First-principles data

HfO2 (hafnium dioxide) (I4/m, no. 87) by PBE0 => static permittivity 10.1; vs experiment: HfO2 (phase not stated): static permittivity = 25 (298 K)